formula; system; functional; remark; result
bare W(110); "methoxo(methyl)bis(methylcyclopentadienyl)hafnium adsorbed on a full inhibitor layer of 3-hexyne (bound by hexyne → C6H9* + ½ H2; 3.4 per nm²), less one molecule per cell,, 1.48 nm² cell"; transition-state theory on r2SCAN+rVV10; "not checked against measurements; with estimated vibrations"; "Arrhenius activation energy of molecular desorption at 250 °C 0.86 eV; log10 of the pre-exponential factor for molecular desorption in s⁻¹ at 250 °C 18.8; base-10 logarithm of the rate constant for desorption of the intact molecule in s⁻¹ at 150 °C 8.5; base-10 logarithm of the rate constant for desorption of the intact molecule in s⁻¹ at 250 °C 10.5; base-10 logarithm of the rate constant for desorption of the intact molecule in s⁻¹ at 350 °C 11.8"
pristine Ru(0001); diethyl sulfide adsorbed, in-plane cell area 1.01 nm²; transition-state theory on rev-vdW-DF2//r2SCAN+rVV10; this method missed its lab check on desorption; "Arrhenius activation energy of molecular desorption at 250 °C 2.04 eV; base-10 logarithm of the rate constant for desorption of the intact molecule in s⁻¹ at 150 °C -7.1; base-10 logarithm of the rate constant for desorption of the intact molecule in s⁻¹ at 250 °C -2.4; base-10 logarithm of the rate constant for desorption of the intact molecule in s⁻¹ at 350 °C 0.7; base-10 logarithm of the rate constant for desorption of the intact molecule in s⁻¹ at 450 °C 3.0"
amorphous SiO2 with 4.1 OH/nm²; "bis(cyclopentadienyl)ruthenium adsorbed on a full inhibitor layer of bis(dimethylamino)dimethylsilane (bound by SiMe2(NMe2)2 + H* → SiC4H12N* + C2H7N; 2.1 per nm²), in-plane cell area 1.45 nm²"; transition-state theory on rev-vdW-DF2//r2SCAN+rVV10; "not checked against measurements; one patch of a glass that a learned potential made; the slab has a lower form; with estimated vibrations"; "Arrhenius activation energy of molecular desorption at 250 °C 0.58 eV; base-10 logarithm of the rate constant for desorption of the intact molecule in s⁻¹ at 150 °C 9.4; base-10 logarithm of the rate constant for desorption of the intact molecule in s⁻¹ at 250 °C 10.7; base-10 logarithm of the rate constant for desorption of the intact molecule in s⁻¹ at 350 °C 11.6"
pristine amorphous Al2O3; "tetrakis(dimethylamido)hafnium adsorbed on a full inhibitor layer of (dimethylamino)trimethylsilane (bound by SiMe3(NMe2) → SiC4H12N* + CH3*; 0.9 per nm²), in-plane cell area 1.11 nm²"; transition-state theory on rev-vdW-DF2//r2SCAN+rVV10; "not checked against measurements; one patch of a glass that a learned potential made; with estimated vibrations"; "Arrhenius activation energy of molecular desorption at 250 °C 0.85 eV; base-10 logarithm of the rate constant for desorption of the intact molecule in s⁻¹ at 150 °C 8.9; base-10 logarithm of the rate constant for desorption of the intact molecule in s⁻¹ at 250 °C 10.9; base-10 logarithm of the rate constant for desorption of the intact molecule in s⁻¹ at 350 °C 12.2"
non-crystalline Si3N4 with 4.3 surface NH2 and 4.3 surface NH per square nanometer; "RuO4 adsorbed on a full inhibitor layer of hexafluoroacetylacetone (enol) (bound by Hhfac + NH2* → C5HO2F6* + NH3; 1.7 per nm²), in-plane cell area 1.16 nm²"; transition-state theory on optB88-vdW//r2SCAN+rVV10; "not checked against measurements; one patch of a glass that a learned potential made; the slab has a lower form; with estimated vibrations"; "Arrhenius activation energy of molecular desorption at 250 °C 0.45 eV; base-10 logarithm of the rate constant for desorption of the intact molecule in s⁻¹ at 150 °C 10.0; base-10 logarithm of the rate constant for desorption of the intact molecule in s⁻¹ at 250 °C 11.1; base-10 logarithm of the rate constant for desorption of the intact molecule in s⁻¹ at 350 °C 11.7"
amorphous TiO2 with 4.1 OH/nm²; tetrakis(dimethylamido)molybdenum adsorbed, in-plane cell area 1.46 nm²; transition-state theory on HSE06-D3(BJ)//r2SCAN+rVV10; "not checked against measurements; an electron probably moves on adsorption; one patch of a glass that a learned potential made"; "Arrhenius activation energy of molecular desorption at 250 °C 2.31 eV; base-10 logarithm of the rate constant for desorption of the intact molecule in s⁻¹ at 150 °C -5.7; base-10 logarithm of the rate constant for desorption of the intact molecule in s⁻¹ at 250 °C -0.4; base-10 logarithm of the rate constant for desorption of the intact molecule in s⁻¹ at 350 °C 3.1; base-10 logarithm of the rate constant for desorption of the intact molecule in s⁻¹ at 450 °C 5.7"
amorphous HfO2 with 6.7 OH per nm²; "bis(cyclopentadienyl)dimethylhafnium adsorbed on a full inhibitor layer of aniline (bound by aniline + OH* → C6H6N* + H2O; 4.2 per nm²), 1.19 nm² cell"; transition-state theory on HSE06-D3(BJ)//r2SCAN+rVV10; "not checked against measurements; one patch of a glass that a learned potential made; with estimated vibrations"; "Arrhenius activation energy of molecular desorption at 250 °C 0.61 eV; base-10 logarithm of the rate constant for desorption of the intact molecule in s⁻¹ at 150 °C 10.6; base-10 logarithm of the rate constant for desorption of the intact molecule in s⁻¹ at 250 °C 12.0; base-10 logarithm of the rate constant for desorption of the intact molecule in s⁻¹ at 350 °C 12.9"
pristine Cu(111); "tetrakis(dimethylamido)hafnium adsorbed on a full inhibitor layer of 1,3-dimethylimidazol-2-ylidene (bound by IMe → C5H7N2* + ½ H2; 3.4 per nm²), less one molecule per cell,, in-plane cell area 1.48 nm²"; transition-state theory on r2SCAN+rVV10; "not checked against measurements; with estimated vibrations"; "Arrhenius activation energy of molecular desorption at 250 °C 0.97 eV; log10 of the pre-exponential factor for molecular desorption in s⁻¹ at 250 °C 19.1; base-10 logarithm of the rate constant for desorption of the intact molecule in s⁻¹ at 150 °C 7.5; base-10 logarithm of the rate constant for desorption of the intact molecule in s⁻¹ at 250 °C 9.8; base-10 logarithm of the rate constant for desorption of the intact molecule in s⁻¹ at 350 °C 11.2"
bare TiN(100); "bis(ethylcyclopentadienyl)ruthenium adsorbed on a full inhibitor layer of thiophene (bound by thiophene → C4H3S* + ½ H2; 3.9 per nm²), 1.78 nm² cell"; transition-state theory on optB88-vdW//r2SCAN+rVV10; "not checked against measurements; with estimated vibrations"; "Arrhenius activation energy of molecular desorption at 250 °C 1.00 eV; base-10 logarithm of the rate constant for desorption of the intact molecule in s⁻¹ at 150 °C 6.3; base-10 logarithm of the rate constant for desorption of the intact molecule in s⁻¹ at 250 °C 8.6; base-10 logarithm of the rate constant for desorption of the intact molecule in s⁻¹ at 350 °C 10.1"
bare Mo(110); chlorotrimethylsilane adsorbed, 1.12 nm² cell; transition-state theory on rev-vdW-DF2//r2SCAN+rVV10; this method missed its lab check on desorption; "Arrhenius activation energy of molecular desorption at 250 °C 0.59 eV; base-10 logarithm of the rate constant for desorption of the intact molecule in s⁻¹ at 150 °C 8.7; base-10 logarithm of the rate constant for desorption of the intact molecule in s⁻¹ at 250 °C 10.0; base-10 logarithm of the rate constant for desorption of the intact molecule in s⁻¹ at 350 °C 10.9; base-10 logarithm of the rate constant for desorption of the intact molecule in s⁻¹ at 450 °C 11.6"
Si0.5Ge0.5(100)-2×1 surface with one chlorine atom bonded to each end of every dimer; GeH4 adsorbed, in-plane cell area 1.22 nm²; transition-state theory on r2SCAN+rVV10; "not checked against measurements; one random arrangement of the alloy"; "Arrhenius activation energy of molecular desorption at 250 °C 0.03 eV; log10 of the pre-exponential factor for molecular desorption in s⁻¹ at 250 °C 13.3; base-10 logarithm of the rate constant for desorption of the intact molecule in s⁻¹ at 150 °C 12.9; base-10 logarithm of the rate constant for desorption of the intact molecule in s⁻¹ at 250 °C 13.0; base-10 logarithm of the rate constant for desorption of the intact molecule in s⁻¹ at 350 °C 13.0; base-10 logarithm of the rate constant for desorption of the intact molecule in s⁻¹ at 450 °C 13.0"